The 11 O atoms (those within 4 Å of the defect) at an O vacancy (charge +2; the missing O was bonded to 4 Zn; nearest metals Zn at 2.0 Å, Zn at 2.4 Å, Zn at 2.4 Å, Zn at 2.5 Å and Zn at 3.2 Å) in amorphous In-Zn oxide (In:Zn = 1:5) was studied in DFT (r2SCAN) (remark: not checked against measurements; a learned potential made the glass; includes a lasting rearrangement of the glass; without the cell's charged background, about 0.2 eV higher per unit of positive charge), where its mean initial-state O 1s binding-energy shift (relative to the same atoms without the defect) equals 0.36 eV.
interstitial O$_2$ in an amorphous In–Ga–Zn oxide with atomic ratio In:Ga:Zn = 10:1:1 (adjacent to a void, where the 0 charge state is a spin-triplet O$_2$ molecule with one O coordinated to In at 2.64 Å and the other to no cation) was studied in HISS (remark: a learned potential made the glass; not checked against measurements, and a related check on crystals missed; one site in one model), where its transition level below conduction band (0/-1) equals 1.09 eV.
The reaction Ga(CH3)3(g) → Ga(CH3)2* + CH3* (dissociative adsorption; Ga(CH3)2 goes to the Si rest atom and CH3 to the Si adatom) at an adatom and the nearest rest atom (bare Si and bare Si) on clean Si(111)-2×2 with adatoms (computational cell spanning 1.54 nm^2) was studied in r2SCAN+rVV10, where its length of the new Ga-Si bond in the product equals 2.41 Å and its length of the new C-Si bond in the product equals 1.88 Å.
Within rev-vdW-DF2//r2SCAN+rVV10, HfI4 adsorbed on a full inhibitor layer of butylphosphonic acid (bound by BuPO3H2 + OH* → PC4H10O3* + H2O; 3.3 per nm²), less one molecule per cell, on amorphous HfO2 with 6.7 OH per nm² (1.19 nm² cell) (remark: not checked against measurements; one patch of a glass that a learned potential made) is found to have a molecular adsorption energy (negative if bound) of -1.28 eV.
Within r2SCAN+rVV10, B2H6 adsorbed on α-cristobalite SiO2(101) with 4.9 Si-CH3 per nm² (coverage 0.61 per nm², intact) is found to have a shortest nonbonded distance from adsorbate H to surface H of 2.40 Å and a largest change in B-H bond length on adsorption of 0.003 Å.
Within HSE06 on r2SCAN geometries, a Ga atom (bonded to 4 O at 1.81 to 1.85 Å) in low-density amorphous structure of InGaZnO$_4$ at 5.24 grams per cubic centimetre (defect-free, melt-quenched sample 6) (remark: such values missed their lab check; a learned potential made the glass) is found to have a quadrupole coupling C_Q of ⁷¹Ga of 11.2 MHz.
Tetrakis(dimethylamido)zirconium adsorbed on a full inhibitor layer of butanethiol (bound by BuSH → C4H9* + S* + ½ H2; 2.7 per nm²) on W (110), bare (1.48 nm² periodic slab model) was studied in transition-state theory on optB88-vdW//r2SCAN+rVV10 (remark: not checked against measurements; with estimated vibrations), where its log10 of the rate constant of molecular desorption in s⁻¹ (150 °C) equals 8.8, its log10 of the rate constant of molecular desorption in s⁻¹ (250 °C) equals 10.7 and its log10 of the rate constant of molecular desorption in s⁻¹ (350 °C) equals 12.0.
Within DFT (r2SCAN), Mg1 O1 (Fm$\bar{3}$m) (under (110)[1$\bar{1}$0] shear, all other stress components relaxed) is found to have a stiffness of the softest long-wavelength acoustic wave (at 14% shear strain) of 55.0 GPa.
A Zn atom (bonded to 4 O; 3.81 Å from the defect) at an O vacancy (charge 0; the missing O was bonded to 1 Ga and 2 Zn; nearest metals Ga at 1.5 Å, Zn at 1.6 Å, Zn at 2.6 Å, Ga at 2.9 Å and Zn at 3.7 Å) in amorphous In-Ga-Zn-O (In:Ga:Zn = 1:3:6) was studied in DFT (r2SCAN) (remark: not checked against measurements; a learned potential made the glass; includes a lasting rearrangement of the glass; with the core hole its sign may differ), where its initial-state Zn 1s binding-energy shift (relative to its element's mean in the defect-free film) equals -0.09 eV and its initial-state Zn 1s binding-energy shift (relative to the same atom without the defect) equals -0.47 eV.
The K$_\text{i}$ defect in hexagonal GaN was studied in hybrid DFT (HSE06) (remark: a lower state may be missing; this method missed its lab check), where its highest stable charge equals 1 e and its lowest stable charge equals 0.00 e.
the gas-phase dissociation Zn(OiPr) → Zn + OiPr was studied in CCSD(T)//ωB97X-D3(BJ) (remark: not checked against measurements), where its bond dissociation energy at 0 K equals 1.44 eV.
Within PBEsol ΔSCF on r2SCAN+rVV10 geometries, a Pd atom (bonded to 8 C) of gaseous (allyl)(cyclopentadienyl)palladium (PdCp(allyl)) (isolated gas-phase molecule) (remark: its lab check passed, but lacked some of these elements; its calibration, in a metal, may not carry over; less sure for a transition metal in a compound) is found to have a core-level Pd 3d5/2 binding energy (from the vacuum level, calibrated to one measured line) of 343.03 eV.
Within r2SCAN+rVV10//rev-vdW-DF2, the reaction Nb(CH3NCH2)(N(CH3)2)* → Nb(N(CH3)2)* + CH3NCH2* on Si-terminated NbSi2(10-12) (remark: this method puts whole depositions too far uphill) is found to have a reaction energy (each species adsorbed separately) of 0.20 eV.
Within r2SCAN+rVV10, the reaction Mo(NtBu)2(NMe2)2 → Mo(NtBu)2(NMe2)* + NMe2* (Mo(NtBu)2(NMe2)2 = bis(tert-butylimido)bis(dimethylamido)molybdenum) at a full inhibitor layer of butanal (bound by butanal → C4H7O* + ½ H2; 5.9 per nm²), less one molecule per cell, on bare Mo(110) (1.54 nm² cell) (remark: not checked against measurements; a structure isn't fully relaxed; from a constrained structure, not a true saddle) is found to have a transition-state energy (relative to the separated reactants) of 4.65 eV, an activation barrier (from the adsorbed state) of 5.38 eV and a shift of the transition-state energy by the inhibitor (inhibited less uninhibited surface, each at its best site) of 9.30 eV.
gaseous Hf(NMe2)2(OH)2 (name: bis(dimethylamido)dihydroxohafnium) was studied in binary-encounter-Bethe (BEB) theory on Hartree-Fock orbitals with an ωB97M-V threshold (remark: not checked against measurements; Hartree-Fock's electronic state may differ from DFT's), where its electron-impact ionization rate coefficient (Maxwellian electrons, kT = 2 eV) equals 7.5e-16 m³/s, its electron-impact ionization rate coefficient (Maxwellian electrons, kT = 3 eV) equals 4.9e-15 m³/s, its electron-impact ionization rate coefficient (Maxwellian electrons, kT = 5 eV) equals 2.9e-14 m³/s and its electron-impact ionization rate coefficient (Maxwellian electrons, kT = 10 eV) equals 1.5e-13 m³/s.
Within r2SCAN + a Boltzmann size-effect model, Ni3 Sb1 (Pmmn) ((110) surface on top, current in-plane and orthogonal to [001], single-crystal, purely diffuse surfaces, a the shorter of the a and b axes) (remark: not checked against measurements; its bulk resistivity comes from a calculation that missed its lab check) is found to have a thin-film resistivity at 295 K (5 nm thick) of 23.4 μΩ cm, a thin-film resistivity at 295 K (10 nm thick) of 17.9 μΩ cm and a thin-film resistivity at 295 K (20 nm thick) of 15.1 μΩ cm.
Within DFT (LDA), sphalerite-structure AlN:In (16.7 at.% of cations) (fully relaxed, single Al$_{40}$In$_8$N$_{48}$ SQS) (remark: not checked against measurements) is found to have a lattice constant a of 4.438 Å.
few-layer MoSe$_2$ (N = 4, stacking order AbA BcB CbC AcA) (sites labeled bottom to top, uppercase for anions and lowercase for cations) was studied in DFT (LDA) (remark: not checked against measurements), where its spacing between the facing atomic planes of layers 1 and 2 (from the bottom) equals 3.041 Å, its spacing between the facing atomic planes of layers 2 and 3 (from the bottom) equals 3.050 Å and its spacing between the facing atomic planes of layers 3 and 4 (from the bottom) equals 3.041 Å.
a 5-layer stack of WSe2 in AbA BcB CbC BcB CbC stacking (sites lettered from the bottom, anions in capitals) was studied in r2SCAN+rVV10 (remark: not checked against measurements), where its mean electrostatic potential at layer 2's atoms minus layer 1's (from the bottom) equals -39.3 mV, its electron transfer upward from layer 1 to layer 2 equals 1.33 ×10¹² cm⁻², its mean electrostatic potential at layer 3's atoms minus layer 2's (from the bottom) equals -0.5 mV, its electron transfer upward from layer 2 to layer 3 equals -0.02 ×10¹² cm⁻², its mean electrostatic potential at layer 4's atoms minus layer 3's (from the bottom) equals -0.3 mV and its electron transfer upward from layer 3 to layer 4 equals 0.00 ×10¹² cm⁻².
Within ωB97M-V//r2SCAN+rVV10, PCl3 adsorbed on amorphous Si$_2$N$_2$O slab bearing NH$_2$ (1.7 nm⁻²), OH (3.4 nm⁻²) and NH (3.4 nm⁻²) (1.18 nm² periodic slab model) (remark: not checked against measurements; one patch of a glass that a learned potential made; the slab has a lower form) is found to have a molecular adsorption energy (negative if bound) of -0.57 eV.
Within LAK on r2SCAN geometries, bulk InP (F-43m) in which S substitutes for 6.25% of the P (N_S = 1.2×10²¹ cm⁻³) (without spin-orbit coupling, r2SCAN+rVV10 cell size and shape kept as before doping, periodically spaced neutral dopants) (remark: not checked against measurements) is found to have a number of free electrons per dopant of 1.
Vacancy-mediated migration of In in Al2 Cu1 (I4/mcm) (replacing aluminum, paired with a vacancy on the Al sublattice, rich limits from elemental solids or vacancy formation energy falling to zero, secondary compounds ignored) was studied in RPBE on r2SCAN geometries (remark: the same calculation in r2SCAN missed its lab check; diffusion in real samples may be far faster), where its activation energy of diffusion with equilibrium vacancies (Cu-rich) equals 1.53 eV and its activation energy of diffusion with equilibrium vacancies (Al-rich) equals 1.75 eV.
Within r2SCAN + Boltzmann transport, CrB-type WB (remark: this method missed its lab check) is found to have a phonon-limited resistivity at 673 K (along a) of 41.3 μΩ cm, a phonon-limited resistivity at 673 K (along b) of 31.0 μΩ cm, a phonon-limited resistivity at 673 K (along c) of 28.0 μΩ cm and a phonon-limited resistivity at 673 K (averaged over directions) of 32.5 μΩ cm.
The Li$_\text{Zn}$ defect in wurtzite ZnO (charge -1, defect conc. 1E20 cm-3, w/o free-carrier scattering) was studied in r2SCAN + T-matrix and Boltzmann transport (remark: this method missed its lab check on dopants that give free carriers; the defect's scattering is probably a little low; the longest shear waves are probably too slow), where its mean phonon-defect scattering rate (0.5 THz) equals 0.016 ns⁻¹ and its mean phonon-defect scattering rate (1 THz) equals 0.25 ns⁻¹.